crystal  space group  functional  result
CoAlOsO6  P-31c  r²SCAN+U  Al–O nearest-neighbor distance 1.89 Å; Os–O nearest-neighbor distance 1.89 Å; Co–O nearest-neighbor distance 2.09 Å
CoOs2F12  P-1  r²SCAN+U+rVV10  DOS effective mass m*_DOS (holes) 11 mₑ; effective density of states for holes at T = 300 K 9.8e+20 cm^-3; separation of the two highest valence bands in the VBM spin channel 0.00 eV
MgMn3Pd4  Fmmm  r²SCAN  Mn–Pd nearest-neighbor distance 2.69 Å; Mg–Pd nearest-neighbor distance 2.72 Å
ScZr  Pmmn  r²SCAN  colour parameter L* 80; CIELAB a* (+ red, − green) 0.00; b* -1; C*ab 1
K2Mn2Br7  P-1  r²SCAN+U+rVV10  electric field gradient (EFG) Vzz at potassium nuclei 1.46 ×10²¹ V/m²; asymmetry parameter of the electric field gradient at K 0.98; absolute value of the nuclear quadrupole coupling constant of potassium 2.14 MHz; highest NQR transition frequency for K 1.23 MHz; electric field gradient (EFG) Vzz at manganese nuclei -4.59 ×10²¹ V/m²; asymmetry parameter of the electric field gradient at Mn 0.97
C4H8N2O6U  C2/c  r²SCAN+rVV10  electron density-of-states effective mass 23 mₑ; effective density of states for electrons at T = 300 K 2.8e+21 cm^-3; energy of the next conduction band above the lowest one 0.00 eV; hole effective mass mh* 11 mₑ; DOS effective mass m*_DOS (holes) 9.0 mₑ; effective density of states for holes at T = 300 K 6.8e+20 cm^-3
K2La2PaSe6  C2/m  r²SCAN+rVV10  electron effective mass me* along the b direction 2.7 mₑ; electron effective mass at 4° from the a axis 3.0 mₑ; effective electron mass at 4° to the ab-plane normal 11 mₑ
Sc5CSe4  I4/mmm  r²SCAN  mean Bader atomic volume of scandium 11.2 Å^3; mean Bader atomic volume of carbon 21.3 Å^3; mean Bader atomic volume of selenium 28.5 Å^3